According to PBEsol, orthorhombic Al₃N₂P [Imm2] has a theoretical electronic band gap of 0.00 eV. In the lab, unstrained Lu (P63/mmc) shows a band gap of 0 eV (a metal, no gap). At the r²SCAN level, hexagonal lutetium [P6₃/mmc] (+1% isotropic strain within the (0001) plane) shows a theoretical electronic band gap of 0.00 eV. At the r²SCAN level, rhombohedral magnesium metasilicate [R3̄c] (remark: doubtful) shows a hole effective mass (harmonic mean over directions) of 2.937 m_0. According to HSE06, CaCuN [P63/mmc] has a theoretical minimum vertical band gap of 0.654 eV.